Simulation summary

Formula	System	Method	Remark	Result
amorphous In-Zn mixed oxide with a molar In-to-Zn ratio of 1:5	Zn atom (bonded to 4 O; to 5 O without the defect; 2.34 Å from the defect) at an O vacancy holding one H (charge +1; as H on metal; the missing O was bonded to 2 In and 2 Zn; nearest metals Zn at 2.0 Å, In at 2.2 Å, Zn at 2.3 Å, In at 2.4 Å and In at 2.8 Å)	LAK on r2SCAN geometries	such values missed their lab check; a learned potential made the glass	⁶⁷Zn quadrupole coupling C_Q (eQV_zz/h) 16.2 MHz
amorphous oxide with a metal composition of In:Ga:Zn = 1:3:6	Zn atom (bonded to 4 O; 2.54 Å from the defect) at interstitial H (charge -1; as H on metal; nearest metals In at 1.8 Å, Zn at 1.9 Å, Zn at 2.5 Å, Zn at 3.0 Å and Zn at 3.0 Å)	LAK on r2SCAN geometries	such values missed their lab check; a learned potential made the glass; usually not the lowest form at this charge	⁶⁷Zn quadrupole coupling C_Q (eQV_zz/h) -19.5 MHz
amorphous Ga-Zn mixed oxide with a molar Ga-to-Zn ratio of 5:1	Zn atom (neighbours O at 1.96, 1.96, 2.07 and 2.08 Å; nearest metal Ga at 2.92 Å; 3.93 Å from the defect) at an O vacancy (charge +2; the missing O was bonded to 3 Ga; nearest metals Ga at 1.5 Å, Ga at 2.0 Å, Ga at 2.8 Å, Ga at 3.0 Å and Ga at 3.4 Å)	HSE06 on r2SCAN geometries	such values missed their lab check; a learned potential made the glass	⁶⁷Zn quadrupole coupling C_Q (eQV_zz/h) 18.1 MHz; EFG asymmetry parameter η 0.28
amorphous InGaZnO4 (cooled at 270 K/ps)	Zn atom (neighbours O at 1.93, 2.01 and 2.02 Å; H at 1.65 Å; nearest metal Zn at 2.98 Å; 1.65 Å from the defect) at an O vacancy with one H 4.0 Å away (charge +1; as H on metal; the missing O was bonded to 1 In and 2 Zn; the metals nearest to the vacant site are Zn at 1.8 Å, In at 2.2 Å, Zn at 2.3 Å, In at 2.8 Å and Ga at 3.1 Å)	LAK on r2SCAN geometries	such values missed their lab check; a learned potential made the glass; includes a lasting rearrangement of the glass	⁶⁷Zn quadrupole coupling C_Q (eQV_zz/h) -13.7 MHz; EFG asymmetry parameter η 0.69
amorphous In-Zn mixed oxide with a molar In-to-Zn ratio of 1:2	Zn atom (bonded to 4 O at 1.96 to 2.03 Å), no defects, quench #5	r2SCAN meta-GGA	such values missed their lab check; a learned potential made the glass	⁶⁷Zn quadrupole coupling C_Q (eQV_zz/h) 21.0 MHz; EFG asymmetry parameter η 0.24
amorphous Ga-Zn oxide (Ga:Zn = 2:1)	Zn atom (bonded to 4 O; 3.42 Å from the defect) at interstitial H (charge -1; as a hydroxyl; nearest metals Ga at 2.4 Å, Ga at 2.5 Å, Ga at 2.6 Å, Ga at 2.8 Å and Zn at 3.0 Å)	HSE06 on r2SCAN geometries	such values missed their lab check; a learned potential made the glass; metals trap two of the electrons; includes a lasting rearrangement of the glass	⁶⁷Zn quadrupole coupling C_Q (eQV_zz/h) 24.6 MHz
amorphous Ga-Zn mixed oxide with a molar Ga-to-Zn ratio of 1:1	Zn atom (bonded to 4 O; 3.37 Å from the defect) at an O vacancy (charge +2; the missing O was bonded to 2 Ga and 2 Zn; nearest metals Ga at 1.8 Å, Ga at 2.0 Å, Zn at 2.1 Å, Zn at 2.6 Å and Zn at 3.4 Å)	r2SCAN meta-GGA	such values missed their lab check; a learned potential made the glass; the sign means little, as η is near 1	⁶⁷Zn quadrupole coupling C_Q (eQV_zz/h) -20.3 MHz; EFG asymmetry parameter η 0.93
amorphous In-Zn mixed oxide with a molar In-to-Zn ratio of 1:3	Zn atom (bonded to 3 O and 1 H; to 4 O without the defect; 1.65 Å from the defect) at an O vacancy holding one H (charge -1; as H on metal; the missing O was bonded to 1 In and 3 Zn; nearest metals Zn at 1.9 Å, Zn at 2.0 Å, Zn at 2.1 Å, In at 2.2 Å and Zn at 3.1 Å)	LAK on r2SCAN geometries	such values missed their lab check; a learned potential made the glass; it may ionize in a larger cell; metals trap two of the electrons, and in HSE06 such forms are almost never as stable as charge +1; the sign means little, as η is near 1	⁶⁷Zn quadrupole coupling C_Q (eQV_zz/h) -20.4 MHz
amorphous oxide with a metal composition of In:Ga:Zn = 3:2:1	Zn atom (bonded to 5 O at 1.98 to 2.30 Å), no defects, quench #5	r2SCAN meta-GGA	such values missed their lab check; a learned potential made the glass	⁶⁷Zn quadrupole coupling C_Q (eQV_zz/h) 18.5 MHz; EFG asymmetry parameter η 0.06
amorphous Ga-Zn oxide (Ga:Zn = 1:5)	Zn atom (bonded to 4 O at 1.94 to 2.01 Å) (the lower in coupling of 2 such), defect-free, quenched sample 5	HSE06 on r2SCAN geometries	such values missed their lab check; a learned potential made the glass	⁶⁷Zn quadrupole coupling C_Q (eQV_zz/h) 7.5 MHz
amorphous Ga-Zn mixed oxide with a molar Ga-to-Zn ratio of 1:2	Zn atom (bonded to 5 O; 3.94 Å from the defect) at an O vacancy (charge 0; the missing O was bonded to 1 Ga and 3 Zn; nearest metals Ga at 1.4 Å, Zn at 1.6 Å, Zn at 2.2 Å, Zn at 2.3 Å and Zn at 3.2 Å)	LAK on r2SCAN geometries	such values missed their lab check; a learned potential made the glass	⁶⁷Zn quadrupole coupling C_Q (eQV_zz/h) 26.6 MHz
amorphous oxide with a metal composition of In:Ga:Zn = 2:1:2	Zn atom (bonded to 4 O at 1.91 to 2.13 Å), no defects, quench #7	HSE06 on r2SCAN geometries	such values missed their lab check; a learned potential made the glass	⁶⁷Zn quadrupole coupling C_Q (eQV_zz/h) 20.1 MHz
amorphous oxide with a metal composition of In:Ga:Zn = 2:1:1	Zn atom (bonded to 4 O; 3.49 Å from the defect) at an O vacancy holding one H (charge -1; as H on metal; the missing O was bonded to 1 In and 2 Ga; nearest metals Ga at 1.9 Å, Ga at 2.0 Å, In at 2.3 Å, In at 3.0 Å and Zn at 3.5 Å)	r2SCAN meta-GGA	such values missed their lab check; a learned potential made the glass; it may ionize in a larger cell; metals trap two of the electrons, and in HSE06 such forms are almost never as stable as charge +1	⁶⁷Zn quadrupole coupling C_Q (eQV_zz/h) 35.3 MHz; EFG asymmetry parameter η 0.72
amorphous In-Zn mixed oxide with a molar In-to-Zn ratio of 2:1	Zn atom (bonded to 4 O; to 5 O without the defect; 2.96 Å from the defect) at interstitial H (charge -1; as H on metal; nearest metals In at 2.0 Å, In at 2.1 Å, In at 2.8 Å, In at 3.0 Å and Zn at 3.0 Å)	HSE06 on r2SCAN geometries	such values missed their lab check; a learned potential made the glass; usually not the lowest form at this charge; includes a lasting rearrangement of the glass	⁶⁷Zn quadrupole coupling C_Q (eQV_zz/h) -38.3 MHz
amorphous oxide with a metal composition of In:Ga:Zn = 1:1:2	Zn atom (bonded to 4 O; to 3 O without the defect; 3.40 Å from the defect) at an O vacancy with one H 2.4 Å away (charge -1; as H on metal; the missing O was bonded to 1 In, 1 Ga and 2 Zn; the metals nearest to the vacant site are Zn at 1.5 Å, Zn at 1.6 Å, In at 2.0 Å, Ga at 3.0 Å and Ga at 3.6 Å)	r2SCAN meta-GGA	such values missed their lab check; a learned potential made the glass; it may ionize in a larger cell; metals trap two of the electrons, and in HSE06 such forms are almost never as stable as charge +1; includes a lasting rearrangement of the glass	⁶⁷Zn quadrupole coupling C_Q (eQV_zz/h) -23.5 MHz; EFG asymmetry parameter η 0.56
amorphous oxide with a metal composition of In:Ga:Zn = 4:2:3	Zn atom (bonded to 4 O; 3.42 Å from the defect) at an O vacancy with one H 2.2 Å away (charge -1; as H on metal; the missing O was bonded to 2 In and 2 Ga; the metals nearest to the vacant site are In at 1.5 Å, Zn at 1.7 Å, In at 2.3 Å, Ga at 2.8 Å and Ga at 3.7 Å)	r2SCAN meta-GGA	such values missed their lab check; a learned potential made the glass; metals trap two of the electrons, and in HSE06 such forms are almost never as stable as charge +1	⁶⁷Zn quadrupole coupling C_Q (eQV_zz/h) -25.2 MHz; EFG asymmetry parameter η 0.28